(100) orthorhombic AgCuNiSn surface [Pmn21], 4.3 Å film by PBEsol => specific surface energy 1.11 J/m^2
cubic ordered PbTe0.75S0.25 [Pm-3m] by PW91 (remark: doubtful: the cell and its end members may not have kept one structure) => energy of mixing ΔE_mix (reference states: PbTe and PbS, both in space group Fm-3m) 55.95 meV per atom
WMoRu6 [P-6m2], neutral N interstitial, 24-atom cell by r²SCAN => electronic density of states near the Fermi level (within about 0.4 eV) 0.724 states/eV per atom
tetragonal SnO2 [I4/m], neutral point defect Li_i, 36-atom cell, O-rich by PBE (remark: doubtful: it includes the strain energy of another functional's geometry) => defect formation energy -2.48 eV
SnSiO4 [I41/amd], (110) surface, 9.3 Å film by rigid-ion Morse (force field) => specific surface energy 2.13 J/m^2
1T-SnSe2 [P-3m1] by HSE06@PBE => computed band-gap energy 0.92 eV [experimental value: band gap 0.97 eV (trigonal, indirect)]
(11-20) hexagonal HfMoN2 surface [P-6m2], 5.9 Å film by PET-OMat-S (machine-learned potential) => specific surface energy 1.81 J/m^2
SnC [R3m] by PBE+D3(BJ) => electronic density of states near the Fermi level (within about 0.4 eV) 0.075 states/eV per atom